At the HSE06-D3(BJ) on r2SCAN+rVV10 geometries level, 2L CdCl$_{2}$ with antiparallel AbC-AcB stacking order (atomic planes listed from the bottom, A/B/C for anions and a/b/c for cations) (remark: not checked against measurements) shows an electrostatic potential jump from the vacuum below to the vacuum above of -14.4 mV.
According to harmonic transition-state theory on r2SCAN+rVV10//rev-vdW-DF2, the reaction Mo(N(CH3)2)4* → Mo(CH3NCH2)(N(CH3)2)3* + H* on Si-terminated tetragonal MoSi2(112) precovered with 3.6 N(CH3)2 per nm² (surface cell area 1.65 nm²) (remark: the same calculation in rev-vdW-DF2 missed its lab check on clean surfaces' barriers; may be too fast, as any rise to the separated fragments isn't counted) has a 200 °C forward rate constant, log10(k/s⁻¹) of 3.2, a 300 °C forward rate constant, log10(k/s⁻¹) of 4.9, a 400 °C forward rate constant, log10(k/s⁻¹) of 6.0 and a log10 of the reactive sticking coefficient at 300 °C, neglecting site blocking by the layer of -7.0.
According to r2SCAN+rVV10, an O atom (bonded to C and Al, and to Si of the surface) of intact adsorbed AlMe2(OiPr) on fluorine-passivated Si(100)-2×1 surface with a single F on every dimer atom (surface coverage 0.85 nm⁻²) (remark: at best metastable, as a reacted form is lower) has a bond distance R(O–C) of 1.53 angstrom, a bond distance R(O–Al) of 1.89 angstrom, a r(O_ads–Si_surf) of 1.76 angstrom and a height along the surface normal, measured from the adsorbate-free slab's topmost heavy atom of 0.4 angstrom.
At the r²SCAN level, an O atom (bonded to 1 Ga and 3 Zn; 3.98 Å from the defect) at an O vacancy holding two H (charge 0; as two H on metals; the missing O was bonded to 2 Ga and 1 Zn; nearest metals Ga at 1.7 Å, Ga at 2.9 Å, Ga at 3.1 Å, Zn at 3.6 Å and Ga at 3.7 Å) in amorphous Ga-Zn-O with Ga:Zn = 1:1 (remark: such values missed their lab check; a learned potential made the glass; includes a lasting rearrangement of the glass) shows an oxygen-17 quadrupolar coupling C_Q of 2.97 MHz and an asymmetry η$_{Q}$ of the quadrupole coupling tensor of 0.72.
At the rev-vdW-DF2 level, AlH(CH$_{3}$)* on Al-terminated RuAl(100) precovered by PF$_{3}$* at 1.9 nm⁻² (surface cell area 1.07 nm²) shows a d$_{min}$(Al–Ru), adsorbate Al to surface Ru of 2.48 angstrom, a nearest-neighbor distance from adsorbate Al to surface Al of 2.58 angstrom, a d$_{min}$(H–Al), adsorbate H to surface Al of 1.75 angstrom, an Al–C bond length in the adsorbate of 1.96 angstrom, a C–H bond length in the adsorbate of 1.10 angstrom and an Al–H bond length in the adsorbate of 1.78 angstrom.
At the RPBE at r2SCAN's lattice level, a N-for-O substitution in rhombohedral LaAlO$_{3}$ (R$\bar{3}$c, #167) (charge +3, C1 symmetry, local vibrational mode: the 3rd highest of 3 found about its light atoms) (remark: its lab check passed, but had no case like this; may lie within the host's longitudinal optical band) shows an ω$_{harm}$ of 758 cm⁻¹.
At the r2SCAN+rVV10 level, a free-standing (001) slab of polar orthorhombic (Pca21) Hf$_{0.5}$Zr$_{0.5}$O$_{2}$ with 8 cation layers (polarization along c, alternating Hf and Zr planes, 1×2 supercell, 1 O²⁻ moved from the negative to the positive surface per 53 Å² cell) (remark: not checked against measurements) shows an expansion (+) or contraction (−) of the 3–4 cation layer spacing relative to bulk (numbering starts at the face the polarization points toward) of -1.0 %, an expansion (+) or contraction (−) of the 5–6 cation layer spacing relative to bulk (numbering starts at the face the polarization points toward) of 0.0 % and an expansion (+) or contraction (−) of the 6–7 cation layer spacing relative to bulk (numbering starts at the face the polarization points toward) of 0.6 %.
At the HSE06 on r2SCAN+rVV10 geometries level, zinc blende AlN with Y on 16.7% of the cation sites (stress-free, one quasi-random Al40Y8N48 cell) (remark: not checked against measurements) shows a valence band top measured from that of the wurtzite phase, using anion alignment of -0.22 eV and a conduction band minimum relative to that of the wurtzite phase, anion-aligned of -0.45 eV.
At the r2SCAN with a full core hole level, an O atom (neighbours Ga at 1.91 Å (which has 6 O), Ga at 1.93 Å (5 O), In at 2.16 Å (5 O)) in amorphous In-Ga-O with In:Ga = 2:1 (undefected host, quenched structure no. 2, broadening width 1 eV, energies corrected to reproduce the experimental peak in ZnO) (remark: not checked against measurements; a learned potential made the glass) shows an O K-edge absorption cross section at the 1st of 2 peaks of 0.90 Mb and a peak absorption cross section at the oxygen K edge (2nd peak out of 2) of 1.07 Mb.
According to RPBE on r2SCAN geometries, Pt diffusing by the vacancy mechanism in IrSi (Pnma, #62) (substitutional on the Si site, paired with a Si vacancy, b < a < c setting, chemical potentials limited by the elemental phases or spontaneous vacancy formation, competing compounds neglected) (remark: the same calculation in r2SCAN missed its lab check; an upper bound; diffusion in real samples may be far faster) has an E$_{a}$ for diffusion, equilibrium c$_{v}$, Ir-rich of 2.14 eV and an E$_{a}$ for diffusion, equilibrium c$_{v}$, Si-rich of 3.46 eV.
At the r2SCAN on HSE06 geometries level, a Tc-for-Ge substitution in tetragonal GeO$_{2}$ (charge -1, spin 1, about D2h symmetry, nucleus: O with 2 Ge at 1.83 to 1.85 Å and 1 Tc at 2.01 Å, 2.01 Å from the atom with the most spin, mean of 4 alike) shows an e²qQ/h for ¹⁷O of 6.33 MHz and an atomic spin population (Voronoi partitioning) of 0.057 electrons.
According to ωB97X-D3(BJ), gas-phase ligand exchange between Si(CH$_{3}$)$_{2}$(OCH$_{3}$)$_{2}$ and Al(CH$_{3}$)$_{3}$ to form Si(CH$_{3}$)$_{3}$(OCH$_{3}$) and Al(CH$_{3}$O)(CH$_{3}$)$_{2}$ has a 298 K reaction entropy at 1 bar of 6.2 J/(mol K) and a ZPE contribution to the enthalpy of reaction of 3.2 kJ mol⁻¹.